When LaYMg6 in P4/mmm is calculated with DFT-HSE06, the elastic constant C33 is 57.29 GPa, the elastic constant C44 is 40.39 GPa, the highest zone-centre vibration of the computed cell is 237.7 cm⁻¹, the Poisson's ratio (Hill average) is 0.222, the longitudinal speed of sound in a polycrystal is 4.985 km/s and the transverse speed of sound in a polycrystal is 2.979 km/s.
We ran DFT-PBEsol on AlW<sub>2</sub>Ti<sub>2</sub>C<sub>3</sub> in P-6m2, no. 187 and found that its elastic constant C33 is 377.2 GPa, its elastic constant C44 is 137.8 GPa and its Poisson's ratio (Hill average) is 0.244.
We ran BEEF-vdW on Zr<sub>2</sub>PS<sub>2</sub> in R-3m, no. 166 and found that its elastic constant C33 is 29.50 GPa, its elastic constant C44 is 5.42 GPa and its Poisson's ratio (Hill average) is 0.264.
We ran DFT-r2SCAN on Bi<sub>2</sub>GaZr<sub>3</sub>Hf<sub>3</sub> in P-62m, no. 189 and found that its elastic constant C33 is 153.0 GPa, its elastic constant C44 is 66.47 GPa, its energy of mixing from Hf6GaBi2 and Zr6GaBi2 in the P-62m structure is -46.70 meV/atom, its Poisson's ratio (Hill average) is 0.276, its longitudinal speed of sound in a polycrystal is 4.226 km/s and its transverse speed of sound in a polycrystal is 2.351 km/s.
When Cu<sub>3</sub>Ta<sub>4</sub> in P6/mmm, no. 191 is calculated with DFT-PBEsol, the elastic constant C33 is 407.3 GPa, the elastic constant C44 is 77.08 GPa, the Poisson's ratio (Hill average) is 0.302, the longitudinal speed of sound in a polycrystal is 4.746 km/s, the transverse speed of sound in a polycrystal is 2.526 km/s and the elastic Debye temperature is 341.7 K.
When InNb<sub>3</sub> in P4/mmm, no. 123 is calculated with DFT-PBEsol, the elastic constant C33 is 196.6 GPa, the elastic constant C44 is 73.19 GPa, the Poisson's ratio (Hill average) is 0.321, the longitudinal speed of sound in a polycrystal is 5.181 km/s, the transverse speed of sound in a polycrystal is 2.662 km/s and the elastic Debye temperature is 336.6 K.
When Mg4IrPtSi2 in P-6m2 is calculated with DFT-PBEsol, the elastic constant C33 is 163.8 GPa, the elastic constant C44 is 66.66 GPa, the Poisson's ratio (Hill average) is 0.236, the longitudinal speed of sound in a polycrystal is 5.568 km/s, the transverse speed of sound in a polycrystal is 3.272 km/s and the elastic Debye temperature is 423.2 K.
When GaAl<sub>3</sub>S<sub>4</sub>F<sub>4</sub> in P3m1, no. 156 is calculated with rVV10, the elastic constant C33 is 37.33 GPa, the elastic constant C44 is 11.15 GPa, the highest zone-centre vibration of the computed cell is 777.7 cm⁻¹, the energy of mixing from GaSF and AlSF in the P3m1 structure is 0.715 meV/atom and the Poisson's ratio (Hill average) is 0.275.
We ran DFT-PBEsol on LuLiS<sub>2</sub> in I4<sub>1</sub>/amd, no. 141 and found that its elastic constant C33 is 84.88 GPa, its elastic constant C44 is 36.31 GPa, its Poisson's ratio (Hill average) is 0.216, its longitudinal speed of sound in a polycrystal is 4.728 km/s, its transverse speed of sound in a polycrystal is 2.845 km/s and its elastic Debye temperature is 352.3 K.
We ran DFT-r2SCAN on Al<sub>3</sub>InN<sub>2</sub>P<sub>2</sub> in P3m1, no. 156 and found that its elastic constant C33 is 255.2 GPa, its elastic constant C44 is 47.08 GPa, its Poisson's ratio (Hill average) is 0.297, its Vickers hardness (empirical estimate) is 7.858 GPa, its longitudinal speed of sound in a polycrystal is 6.998 km/s and its transverse speed of sound in a polycrystal is 3.762 km/s.
We ran DFT-PBEsol on TiZrGe in P-62m, no. 189 and found that its elastic constant C33 is 195.8 GPa, its elastic constant C44 is 103.2 GPa, its Poisson's ratio (Hill average) is 0.253, its longitudinal speed of sound in a polycrystal is 6.192 km/s, its transverse speed of sound in a polycrystal is 3.559 km/s and its elastic Debye temperature is 452.1 K.
We ran DFT-PBEsol on CsRbH2Cl4 in I422 and found that its elastic constant C33 is 19.03 GPa, its elastic constant C44 is 5.41 GPa, its Poisson's ratio (Hill average) is 0.306, its longitudinal speed of sound in a polycrystal is 2.784 km/s, its transverse speed of sound in a polycrystal is 1.471 km/s and its elastic Debye temperature is 162.0 K.
We ran DFT-r2SCAN on SnBe<sub>2</sub>SiAs<sub>4</sub> in I-4, no. 82 and found that its elastic constant C33 is 127.4 GPa, its elastic constant C44 is 64.52 GPa, its Poisson's ratio (Hill average) is 0.214, its longitudinal speed of sound in a polycrystal is 5.588 km/s, its transverse speed of sound in a polycrystal is 3.371 km/s and its elastic Debye temperature is 404.8 K.
We ran DFT-PBEsol on BiAu<sub>3</sub>Mg<sub>4</sub> in R-3m, no. 166 and found that its elastic constant C33 is 68.92 GPa, its elastic constant C44 is 16.03 GPa and its Poisson's ratio (Hill average) is 0.374.
When AlTaZrC in P6<sub>3</sub>mc, no. 186 is calculated with DFT-HSE06, the elastic constant C33 is 281.4 GPa, the elastic constant C44 is 134.9 GPa and the Poisson's ratio (Hill average) is 0.209.
We ran DFT-PBEsol on W<sub>3</sub>Ta<sub>3</sub>C<sub>2</sub>N<sub>4</sub> in P3m1, no. 156 and found that its elastic constant C33 is 891.6 GPa, its elastic constant C44 is 253.9 GPa and its Poisson's ratio (Hill average) is 0.217.
When IrNb<sub>2</sub>Si<sub>2</sub> in P4/mbm, no. 127 is calculated with DFT-PBEsol, the elastic constant C33 is 215.0 GPa, the elastic constant C44 is 114.1 GPa, the Poisson's ratio (Hill average) is 0.321, the longitudinal speed of sound in a polycrystal is 5.940 km/s, the transverse speed of sound in a polycrystal is 3.050 km/s and the elastic Debye temperature is 413.4 K.
When Y<sub>8</sub>As<sub>3</sub>Te<sub>4</sub>S in R-3m, no. 166 is calculated with DFT-PBEsol, the elastic constant C33 is 117.8 GPa, the elastic constant C44 is 63.43 GPa and the Poisson's ratio (Hill average) is 0.249.
We ran DFT-PBEsol on CuSc<sub>2</sub>Mg<sub>2</sub> in I4/mmm, no. 139 and found that its elastic constant C33 is 60.44 GPa, its elastic constant C44 is 53.04 GPa, its Poisson's ratio (Hill average) is 0.281, its longitudinal speed of sound in a polycrystal is 5.378 km/s, its transverse speed of sound in a polycrystal is 2.966 km/s and its elastic Debye temperature is 361.0 K.
We ran DFT-PBEsol on Y<sub>2</sub>La<sub>2</sub>Ge<sub>2</sub>O in I4/mmm, no. 139 and found that its elastic constant C33 is 138.8 GPa, its elastic constant C44 is 26.49 GPa, its Poisson's ratio (Hill average) is 0.279, its longitudinal speed of sound in a polycrystal is 4.690 km/s, its transverse speed of sound in a polycrystal is 2.596 km/s and its elastic Debye temperature is 300.3 K.
We ran DFT-PBEsol on Zr2Ni2Au in P4/mbm and found that its elastic constant C33 is 229.9 GPa, its elastic constant C44 is 72.21 GPa, its Poisson's ratio (Hill average) is 0.314, its longitudinal speed of sound in a polycrystal is 5.017 km/s, its transverse speed of sound in a polycrystal is 2.611 km/s and its elastic Debye temperature is 346.0 K.
We ran DFT-PBEsol on PbBrI in P-62m, no. 189 and found that its elastic constant C33 is 47.15 GPa, its elastic constant C44 is 22.41 GPa and its Poisson's ratio (Hill average) is 0.410.
We ran DFT-r2SCAN on NiY<sub>6</sub>Si<sub>2</sub> in P-62m, no. 189 and found that its elastic constant C33 is 86.51 GPa, its elastic constant C44 is 44.07 GPa, its Poisson's ratio (Hill average) is 0.324, its longitudinal speed of sound in a polycrystal is 4.527 km/s, its transverse speed of sound in a polycrystal is 2.308 km/s and its elastic Debye temperature is 264.1 K.
When Ta2RuNiSn2 in I-42d is calculated with DFT-r2SCAN, the elastic constant C33 is 280.4 GPa, the elastic constant C44 is 79.55 GPa, the Poisson's ratio (Hill average) is 0.298, the longitudinal speed of sound in a polycrystal is 4.981 km/s, the transverse speed of sound in a polycrystal is 2.671 km/s and the elastic Debye temperature is 334.9 K.
We ran DFT-r2SCAN on AlPd<sub>2</sub>Zr<sub>2</sub>Sb in I-42d, no. 122 and found that its elastic constant C33 is 191.5 GPa, its elastic constant C44 is 67.97 GPa, its Poisson's ratio (Hill average) is 0.298, its longitudinal speed of sound in a polycrystal is 5.338 km/s, its transverse speed of sound in a polycrystal is 2.865 km/s and its elastic Debye temperature is 347.2 K.
When NiZr<sub>4</sub>Ge in I422, no. 97 is calculated with DFT-PBEsol, the elastic constant C33 is 125.8 GPa, the elastic constant C44 is 54.86 GPa, the Poisson's ratio (Hill average) is 0.383, the longitudinal speed of sound in a polycrystal is 4.755 km/s, the transverse speed of sound in a polycrystal is 2.068 km/s and the elastic Debye temperature is 262.4 K.
We ran DFT-r2SCAN on Y<sub>2</sub>Sb<sub>4</sub>O<sub>8</sub>BrCl in I4/mmm, no. 139 and found that its elastic constant C33 is 93.01 GPa, its elastic constant C44 is 29.14 GPa, its Poisson's ratio (Hill average) is 0.261, its longitudinal speed of sound in a polycrystal is 4.959 km/s, its transverse speed of sound in a polycrystal is 2.821 km/s and its elastic Debye temperature is 371.1 K.
We ran DFT-r2SCAN on TlHgInBr6 in P312 and found that its elastic constant C33 is 15.19 GPa, its elastic constant C44 is 6.79 GPa, its Poisson's ratio (Hill average) is 0.375, its longitudinal speed of sound in a polycrystal is 2.125 km/s, its transverse speed of sound in a polycrystal is 0.951 km/s and its elastic Debye temperature is 97.30 K.
We ran DFT-PBEsol on Al<sub>3</sub>Cu<sub>7</sub>Ru<sub>2</sub> in P3m1, no. 156 and found that its elastic constant C33 is 311.5 GPa, its elastic constant C44 is 26.99 GPa and its Poisson's ratio (Hill average) is 0.387.
We ran DFT-PBEsol on Al<sub>2</sub>CuNiCo in P3m1, no. 156 and found that its elastic constant C33 is 310.0 GPa, its elastic constant C44 is 47.03 GPa, its Poisson's ratio (Hill average) is 0.322, its longitudinal speed of sound in a polycrystal is 6.167 km/s, its transverse speed of sound in a polycrystal is 3.162 km/s and its elastic Debye temperature is 449.6 K.
When CuNiLa<sub>2</sub>Ge<sub>2</sub> in P-6m2, no. 187 is calculated with DFT-PBEsol, the elastic constant C33 is 117.7 GPa, the elastic constant C44 is 42.84 GPa, the Poisson's ratio (Hill average) is 0.318, the longitudinal speed of sound in a polycrystal is 4.404 km/s, the transverse speed of sound in a polycrystal is 2.274 km/s and the elastic Debye temperature is 274.9 K.
We ran DFT-PBEsol on Zn<sub>4</sub>Rh<sub>2</sub>GeSi in P-6m2, no. 187 and found that its elastic constant C33 is 247.6 GPa, its elastic constant C44 is 50.91 GPa, its Poisson's ratio (Hill average) is 0.320, its longitudinal speed of sound in a polycrystal is 5.303 km/s, its transverse speed of sound in a polycrystal is 2.727 km/s and its elastic Debye temperature is 371.9 K.